Al2SrP2 (P6_3/mmc) by HSE06 -> computed bandgap energy 0.69 eV
cubic SrZrO3 (Pm-3m) by DD-r2SCANH with spin-orbit coupling -> computed bandgap energy 5.90 eV
Rb3InS3 (C2/m) by HSE06 -> computed bandgap energy 3.41 eV
SmMo6Se8 (R-3) by r²SCAN (remark: 4f levels left out) -> computed bandgap energy 0.00 eV; vs experimental value: band gap = 0 eV (Chevrel phase, rhombohedral, a metal, no gap)
NdRe2Si2B (P4/mmm) by r²SCAN (remark: 4f levels left out) -> computed bandgap energy 0.00 eV
LiHoO2 (P3m1) by HSE06 (remark: 4f levels left out) -> computed bandgap energy 6.25 eV
YSc2Te2Br5 (P-1) by r2SCAN+D4 -> computed bandgap energy 0.80 eV
hexagonal V2N by PBE -> computed bandgap energy 0.00 eV